the reaction RuO(CH3)F3* + H* → RuOF3* + CH4* on Ru(0001); optB88-vdW//rev-vdW-DF2 (remark: the same calculation in rev-vdW-DF2 missed its lab check; a much lower path may exist; the saddle is mainly another motion than the bond's breaking); activation barrier with respect to the separately adsorbed reactants 1.09 eV
amorphous In-Ga oxide (In:Ga = 3:1), nearest metal to an H on metal at an O vacancy holding one H (charge +1); HSE06 ΔSCF on r²SCAN geometries (remark: not checked against measurements; a learned potential made the glass; without the cell's charged background, about 0.2 eV higher per unit of positive charge; some sites include a lasting rearrangement of the glass); average In 3d binding energy shift for 5 sites occupied by In, with respect to the In average in the defect-free film 0.25 eV; min. ΔBE(In 3d) (5 In sites, vs. mean In BE of the defect-free film) 0.13 eV; ΔBE(In 3d) relative to the In mean in the defect-free film (max of 5 In sites) 0.39 eV
gaseous HfCp(NH2)3, name: triamido(cyclopentadienyl)hafnium; ωB97M-V//ωB97X-D3(BJ) (remark: not checked against measurements; the ion is at best metastable); adiabatic electron affinity (AEA) -0.84 eV; vertical detachment energy of the anion 0.31 eV
reaction Ta((CH3)3CN)(NH3)* → Ta((CH3)3CNH)(NH2)* on N-terminated ε-TaN(10-11); optB88-vdW//rev-vdW-DF2 (remark: this method puts whole depositions too far uphill); ΔE of reaction with adsorbates at infinite separation -0.63 eV
InAl7N8 (space group Cm), Cd on In's site, an ordered alloy; HSE06 hybrid DFT (remark: a lower state may be missing; a further charge may be stable; not checked against measurements); max. stable charge state q 1 e; lower end of the stable charge-state range -1 e
pair of neutral N and Pd atoms in vacuum, lowest electronic state identified; scalar-relativistic r²SCAN; HOMO energy at 1 Å -4.36 eV; HOMO energy at 1.1 Å -4.59 eV; HOMO energy at 1.2 Å -4.81 eV; HOMO energy at 1.3 Å -5.06 eV; HOMO energy at 1.4 Å -5.30 eV; HOMO energy at 1.5 Å -5.49 eV
amorphous In-Ga-Zn oxide (In:Ga:Zn = 1:4:1), In atom (neighbours O at 2.03, 2.09, 2.10, 2.19 and 2.29 Å; nearest metal Zn at 3.12 Å; 4.39 Å from the defect) at an O vacancy (charge +1; the missing O was bonded to 3 Ga; nearest metals Ga at 1.8 Å, Ga at 2.4 Å, Ga at 2.8 Å, Ga at 2.9 Å and Ga at 3.1 Å); LAK on r²SCAN geometries (remark: a learned potential made the glass; this form is never the stable one in HSE06); l = 0 component of the spin population in the atom's PAW augmentation sphere 0.002 electrons; n_p↑ − n_p↓ within the atomic PAW sphere 0.002 electrons; local d spin magnetization in the PAW sphere 0.001 electrons
the aqueous cleavage of the Si-O bond of SiF3-OSiH3 (a cluster model of SiO2) by NH3, 3 further explicit waters, etchant at 1 mol/L, associative path; ωB97M-V/C-PCM//B3LYP-D4 (remark: this method missed its lab check); TS4 Gibbs energy ΔG referenced to the separate reactants at 25 °C (Si–O bond rupture) 29.1 kJ/mol; Gibbs free energy of the product complex relative to the separated reactants at 25 °C 5.0 kJ/mol
dissociation step *CCHCHCHCCHC → *CHCCHCHCHC + *C on the (111) facet of Ir; harmonic transition-state theory on r²SCAN+rVV10//rev-vdW-DF2 (remark: the same calculation in rev-vdW-DF2 missed its lab check on barriers); decadic logarithm of the forward rate coefficient in s⁻¹ at 200 °C -7.0; decadic logarithm of the forward rate coefficient in s⁻¹ at 300 °C -3.3; decadic logarithm of the forward rate coefficient in s⁻¹ at 400 °C -0.7; log10 k_b (s⁻¹ per site, unit coverages) at 300 °C -3.1
the (-301) twin boundary in monoclinic HfO2; r2SCAN meta-GGA (remark: not checked against measurements); perfect-crystal cleavage energy for the planes of the boundary 4.85 J/m^2
diamond cubic Si, interstitial Mn atom (Mn_{i}), total spin moment of 4 μB in the +1 charge state and 3 μB in the 0 charge state; DD-r²SCAN; configuration-coordinate difference ΔQ between the q = +1 and q = 0 equilibrium geometries 1.13 amu^½ Å; maximum ionic displacement between the +1 and 0 charge states 0.08 Å
Ce-substituted HfO2 (monoclinic, P21/c) with a Ce cation fraction of 6.25%, epitaxially strained to the (001) plane of the polar phase at -2% biaxial strain, in its own lowest-energy orientation, single Hf30Ce2O64 SQS; r²SCAN+rVV10; mean q_B(Ce) 2.40 e; mean q_B(Hf) 2.71 e; mean q_B(O) -1.35 e